Calculated properties

compound & symmetry & system & theory & remark & result \\
\hline
CdSn4SeTe4 & I4mm & - & PET-OMAD-S (machine-learned potential) & - & frequency of the lowest Γ-point optical mode (negative values denote imaginary frequencies) -47.79 cm⁻¹ \\
Cs5F4Cl & C2/m, no. 12 & sheared by +1.12% between the [100] and [010] axes & DFT (PBEsol) & - & frequency of the lowest Γ-point optical mode (negative values denote imaginary frequencies) 31.49 cm⁻¹; direction-averaged optical dielectric constant 2.463; directionally averaged long-wavelength refractive index 1.569 \\
Cu2MnSiSe4 & I-42m, no. 121 & +1.6% equibiaxial strain in (001) & HSE06 hybrid DFT & - & frequency of the lowest Γ-point optical mode (negative values denote imaginary frequencies) 57.81 cm⁻¹ \\
Ta2Pb & I4/mmm & -2.4% biaxial strain in the (110) plane & HSE06 hybrid DFT & - & frequency of the lowest Γ-point optical mode (negative values denote imaginary frequencies) 120.4 cm⁻¹ \\
ilmenite zinc tin trioxide & - & +1.2% strain applied along the [0001] axis & PET-MAD-S 1.6 (machine-learned potential) & - & frequency of the lowest Γ-point optical mode (negative values denote imaginary frequencies) 115.2 cm⁻¹ \\
NbCoGa2 & P4/mmm & -2% uniaxial strain along [100] & DFT (PBEsol) & - & frequency of the lowest Γ-point optical mode (negative values denote imaginary frequencies) 122.3 cm⁻¹ \\
CdSn4Se4Te & Imm2, no. 44 & in the CdZn4Se4Te lattice & r2SCAN meta-GGA & - & frequency of the lowest Γ-point optical mode (negative values denote imaginary frequencies) -121.6 cm⁻¹ \\
GdCuMnGe2 & I-4m2, no. 119 & -1.2% equibiaxial strain in (100) & SevenNet-l3i5 (machine-learned potential) & - & frequency of the lowest Γ-point optical mode (negative values denote imaginary frequencies) 83.44 cm⁻¹ \\
NaAgAsCl6 & C2, no. 5 & - & DFT (PBEsol) & - & frequency of the lowest Γ-point optical mode (negative values denote imaginary frequencies) 39.21 cm⁻¹ \\
Lu2Pd2Ge & Immm & - & MACE-MPA-0 (machine-learned potential) & - & frequency of the lowest Γ-point optical mode (negative values denote imaginary frequencies) 52.76 cm⁻¹ \\
Ba2Zn4AlGaSn2 & Amm2, no. 38 & - & r2SCAN meta-GGA & - & frequency of the lowest Γ-point optical mode (negative values denote imaginary frequencies) 43.65 cm⁻¹ \\
ZrTa2W & P4/mmm, no. 123 & - & EAM (force field) & - & frequency of the lowest Γ-point optical mode (negative values denote imaginary frequencies) 107.3 cm⁻¹ \\
2H-tantalum(IV) selenide & - & - & HSE06+D3(BJ) & - & frequency of the lowest Γ-point optical mode (negative values denote imaginary frequencies) 22.65 cm⁻¹ \\
Hf5Mo & Cmmm, no. 65 & - & PET-MAD-S 1.6 (machine-learned potential) & - & frequency of the lowest Γ-point optical mode (negative values denote imaginary frequencies) 67.17 cm⁻¹ \\
K2LiIrCl6 & I4/m, no. 87 & - & HSE12s & - & frequency of the lowest Γ-point optical mode (negative values denote imaginary frequencies) -80.38 cm⁻¹ \\
In3GaP2Sb2 & R3m, no. 160 & - & DFT (PBEsol) & - & frequency of the lowest Γ-point optical mode (negative values denote imaginary frequencies) 29.50 cm⁻¹ \\
B2 MnPd & - & +2% (110) biaxial strain, out-of-plane dimension fixed & r2SCAN meta-GGA & not the ground state & frequency of the lowest Γ-point optical mode (negative values denote imaginary frequencies) 178.7 cm⁻¹ \\
Ga4AlN5 & Imm2, no. 44 & - & r2SCAN meta-GGA & - & frequency of the lowest Γ-point optical mode (negative values denote imaginary frequencies) 128.5 cm⁻¹; isotropic average of the lattice thermal conductivity tensor at room temperature 105.5 W/(m K); average lattice thermal conductivity of the isotopically pure crystal at room temperature 114.7 W/(m K) \\
Sr2HfS4 & I4/mmm, no. 139 & - & MACE-MPA-0 (machine-learned potential) & - & frequency of the lowest Γ-point optical mode (negative values denote imaginary frequencies) -35.19 cm⁻¹ \\
Ca4GeP & P4/mmm & - & DFT (PBEsol) & - & frequency of the lowest Γ-point optical mode (negative values denote imaginary frequencies) 83.46 cm⁻¹; ρ_ab (phonon-limited, 300 K) 34.29 micro-ohm cm; ρ_c (phonon-limited, 300 K) 27.97 micro-ohm cm; EPC constant λ 0.175; 300 K electron mean free path 10.09 nm \\
NaSnH & P21/m & - & DFT (PBEsol) & - & frequency of the lowest Γ-point optical mode (negative values denote imaginary frequencies) 82.57 cm⁻¹ \\
Cs3Au2Br & Immm, no. 71 & at 4 GPa & r2SCAN meta-GGA & - & frequency of the lowest Γ-point optical mode (negative values denote imaginary frequencies) 11.43 cm⁻¹ \\
MgHgS2 & I41/amd, no. 141 & - & MACE-MPA-0 (machine-learned potential) & - & frequency of the lowest Γ-point optical mode (negative values denote imaginary frequencies) 31.28 cm⁻¹ \\
Ge3P2As & C2/m, no. 12 & - & PET-OMAD-S (machine-learned potential) & - & frequency of the lowest Γ-point optical mode (negative values denote imaginary frequencies) 56.94 cm⁻¹ \\
Sr2Bi2O7 & Imma, no. 74 & +1% (010) biaxial strain, out-of-plane dimension fixed & HSE06 hybrid DFT & - & frequency of the lowest Γ-point optical mode (negative values denote imaginary frequencies) 46.77 cm⁻¹ \\
Nb2Ru3Co & R-3m, no. 166 & in the Nb2Fe3Co lattice & MACE-MPA-0 (machine-learned potential) & - & frequency of the lowest Γ-point optical mode (negative values denote imaginary frequencies) -47.26 cm⁻¹ \\
Ga5AlPN5 & P3m1 & - & PET-OMat-S (machine-learned potential) & - & frequency of the lowest Γ-point optical mode (negative values denote imaginary frequencies) 62.98 cm⁻¹ \\
Cd3Pt4Ag & I4/mmm & - & DFT (PBEsol) & - & frequency of the lowest Γ-point optical mode (negative values denote imaginary frequencies) 72.46 cm⁻¹ \\
WSSe & R3m & +0.5% biaxial strain in the (0001) plane & GFN1-xTB (tight binding) & doubtful: it relaxed to a cell whose proportions differ from the given one's by over 8% & frequency of the lowest Γ-point optical mode (negative values denote imaginary frequencies) 213.2 cm⁻¹ \\
CsKSe & P42/mmc, no. 131 & in the CsRbSe lattice & HSE06 hybrid DFT & - & frequency of the lowest Γ-point optical mode (negative values denote imaginary frequencies) 34.10 cm⁻¹ \\
TiV2Ru & F-43m, no. 216 & at 3 GPa & PET-MAD-S 1.6 (machine-learned potential) & - & frequency of the lowest Γ-point optical mode (negative values denote imaginary frequencies) 220.8 cm⁻¹ \\
SrTaN2 & R-3m, no. 166 & in the CaTaN2 lattice & r2SCAN meta-GGA & - & frequency of the lowest Γ-point optical mode (negative values denote imaginary frequencies) 140.8 cm⁻¹ \\